- La₂InFeO₆ [R3̄]: SevenNet-l3i5 (machine-learned potential) (remark: not the ground state; without LO-TO splitting) top optical phonon 582 cm⁻¹
- LiAgGa2Se4 [I-4]: GGA-PBEsol (remark: doubtful) static permittivity 10.2
- AgCuSb2S4 [I-42m]: GGA-PBEsol volume 20.9 Å³ per atom
- RbAlSi [P63/mmc]: r²SCAN volume 30.4 Å³ per atom
- Pb4SSe2Te [P4/mmm], +1% biaxial strain in the (001) plane: PET-MAD-S 1.6 (machine-learned potential) (remark: without LO-TO splitting) top optical phonon 188 cm⁻¹
- Be₃Zn₃S₅Se [P3m1], -2% (0001) biaxial strain: r²SCAN strain normal to the (0001) plane 0.974 %
- TaAu [Cmme]: LAK density of states within about 0.2 eV of the Fermi level 0.695 states/eV per atom, mean Fermi velocity 4.979 10⁵ m/s
- Ta₂VCo₂Mo [C2/m]: GGA-PBEsol elastic Debye temperature 380.5 K